compound	space group	method	remark	energy of mixing from Mg5HgO6 and Zn5HgO6 in the C2/m structure [meV/atom]
Mg4ZnHgO6	C2/m, No. 12	GGA-PBEsol	doubtful: the cell and its end members may not have kept one structure	-4.423